r2SCAN+U gives Sr3PuO6 in R-3 an average net Bader charge per Sr atom of 1.61 e, an average net Bader charge per Pu atom of 2.64 e and an average net Bader charge per O atom of -1.25 e.
r2SCAN gives La3AuIn2 in P4/mmm an average net Bader charge per La atom of 1.27 e, an average net Bader charge per Au atom of -1.47 e and an average net Bader charge per In atom of -1.18 e.